Calculated properties

Task: estimate the MACE-MPA-0+D3(BJ) (machine-learned potential) result for CdCu2I4 (I-42m).
Answer: formation energy per atom -0.55 eV atom⁻¹

Q: What does r2SCAN-L give for CrAu6In (P4/mmm) (ferromagnetic (100) planes stacked antiferromagnetically)?
A: The calculated energy band gap is 0.00 eV.